Computed values

An H atom (neighbours Ga at 1.61 Å (which has 3 O), In at 2.07 Å (4 O); nearest O at 2.46 and 2.53 Å) at an O vacancy holding one H (charge 0; as H on metal; the missing O was bonded to 2 In and 2 Ga; nearest metals In at 1.8 Å, Ga at 2.1 Å, In at 2.5 Å, Ga at 2.9 Å and In at 3.0 Å) in amorphous oxide of In and Ga in the atomic ratio 2:1 was studied in r²SCAN (remark: not checked against measurements; a learned potential made the glass; it may ionize in a larger cell; this form is never the stable one in HSE06), where its isotropic hyperfine constant A_iso of ¹H equals 108 MHz, its smallest-magnitude eigenvalue of the ¹H hyperfine matrix equals 101 MHz, its principal value of A(¹H) with the second-largest magnitude equals 104 MHz and its A_max(¹H) (hyperfine principal value of largest magnitude) equals 119 MHz.
Within LAK on r2SCAN geometries, an H atom (neighbours Zn at 1.74 Å (which has 3 O), Zn at 1.80 Å (3 O), Ga at 2.15 Å (3 O); nearest O at 2.55 and 2.60 Å) at an O vacancy holding one H (charge 0; as H on metal; the missing O was bonded to 1 Ga and 2 Zn; nearest metals Ga at 1.6 Å, Zn at 1.9 Å, Zn at 1.9 Å, Zn at 2.9 Å and Ga at 3.2 Å) in amorphous Ga-Zn oxide (Ga:Zn = 1:5) (remark: not checked against measurements; a learned potential made the glass; it may ionize in a larger cell; this form is never the stable one in HSE06) is found to have an isotropic hyperfine constant A_iso of ¹H of 205 MHz, a smallest-magnitude eigenvalue of the ¹H hyperfine matrix of 200 MHz, a principal value of A(¹H) with the second-largest magnitude of 201 MHz and an A_max(¹H) (hyperfine principal value of largest magnitude) of 214 MHz.